First-principles data

compound, space group, case, functional, result
Co2Ta2O7, C2/m, -, r²SCAN+U, zz component of the Co electric-field-gradient tensor in its principal axis system 5.43 ×10²¹ V/m²; asymmetry parameter of the electric field gradient at Co 0.23; size of the Co NMR quadrupolar coupling C_Q 55.2 MHz; highest zero-field quadrupole resonance frequency of the Co nuclei 11.8 MHz; zz component of the Ta electric-field-gradient tensor in its principal axis system 4.41 ×10²¹ V/m²; asymmetry parameter of the electric field gradient at Ta 0.32
AuSn2Bi, Cmcm, 119Sn Mössbauer spectroscopy, r²SCAN+rVV10, ⟨δ⟩ relative to CaSnO3 or SnO2 2.43 mm/s
ZrHTeBr, R3m, -, r²SCAN+rVV10, CBM effective mass 0.82 m₀
Cu5Si, Amm2, -, r2SCAN, compression modulus 162 GPa